| Formula | Space group | System | Functional | Remark | Result |
|---|---|---|---|---|---|
| Ni2Zn2Ge | P-3m1 | - | PBEsol+DMFT | - | max. long-lived d moment (PM state) 0.044 Bohr magnetons; max. d-shell μ_inst 0.932 Bohr magnetons; quasi-particle mass in units of the bare band mass 1.162 |
| SnI2O6F2 | - | P incorporated on the O sublattice (site 1 of 3) in a sheet, 1 in 18 | r2SCAN+rVV10 | doubtful | E_vac − E_CBM 4.70 eV |
| tetragonal FeAuZn | P4/nmm, no. 129 | Ni incorporated on the Fe sublattice, 1 in 8 | vdW-DF-cx | - | density of states within about 0.4 eV of the Fermi energy 0.565 states/eV per atom; spin polarisation near the Fermi level -32.49 %; total spin moment per cell 16.59 Bohr magnetons; max. atomic spin moment m_s 2.392 Bohr magnetons |
| Pt6Cu5Sb | - | film, in (001) orientation,, about 12 Å thick (on the ordered crystal's own axes) | PBEsol | - | work function φ 5.22 eV |
| CdS | Cm | Hg substituting for Cd (site 6 of 6), 1 in 18 | r2SCAN+rVV10 | - | ΔE_sub 1.19 eV |
| Ti6C2O | P42/mnm | (001) surface, 4.6 Å film | HSEsol | - | computed electronic band gap 0.00 eV |
| trigonal ScBi3Sb2Te9 | P3m1, no. 156 | Pb incorporated on the Bi sublattice (site 3 of 3), 1 in 9 | HSE06+D3(BJ) | doubtful: it includes the strain energy of another functional's geometry | ΔE_sub -0.12 eV |
| monoclinic CsRbAg2HfSe4 | P2, no. 3 | Ta incorporated on the Hf sublattice, 1 in 4 | HSE06 | - | computed widest band gap in the vicinity of the Fermi level 1.841 eV; computed electronic gap between occupied and empty levels 0.590 eV; total spin moment per cell 1 Bohr magnetons; max. atomic spin moment m_s 0.565 Bohr magnetons |
| hexagonal Ir3Ni | P-6m2, no. 187 | neutral Ni-on-Ir antisite defect (next to 9 Ir and 3 Ni), 36-atom cell | r2SCAN | - | density of states within about 0.4 eV of the Fermi energy 1.330 states/eV per atom |
| trigonal La3Pd6Zn2Al | P-3m1, no. 164 | (10-10) slab, 9.8 Å film | r2SCAN | - | surface energy σ 1.09 J/m² |
| tetragonal Pt2Cu3 | P42/m, no. 84 | - | r2SCAN+SOC | - | density of states within about 0.2 eV of the Fermi energy 0.551 states/eV per atom |
| KInS | Cmcm | (001) surface, 9.0 Å film | LDA | doubtful: it includes the strain energy of another functional's geometry | surface energy σ 0.32 J/m² |
| monoclinic Zr8N2O | C2/m, no. 12 | (010) slab, 3.8 Å film | r2SCAN | - | surface energy σ 2.13 J/m² |
| Ti5NbCo6 | C2/m | - | r2SCAN | - | density of states within about 0.4 eV of the Fermi energy 0.816 states/eV per atom |
| Pt2NiGe4 | R-3m | - | r2SCAN | - | a 3.920 Å; c-axis lattice parameter 26.18 Å |
| hexagonal GST147 | - | Ti incorporated on the Ge sublattice, 1 in 4 | r2SCAN+rVV10 | doubtful | ΔE_sub -1.00 eV |